Q: What does r2SCAN+rVV10 give for a surface W atom (bonded to 10 W, and to Cl and Sn of the adsorbate; 0.1 Å above the adsorbate-free surface's top heavy atom; one of 2 alike) beside reacted SnCl4 (split into Sn (on W) and 4 × Cl (on W)) on bare (110)-oriented tungsten surface (adsorption density 0.88 nm⁻²) (remark: other products may be lower)?
A: The length of the shortest tungsten–tungsten bond is 2.66 Å, the upper end of the W–W bond-length range is 3.27 Å, the W(surface)-Cl(adsorbate) bond distance is 2.65 Å and the W(surface)-Sn(adsorbate) bond distance is 2.83 Å.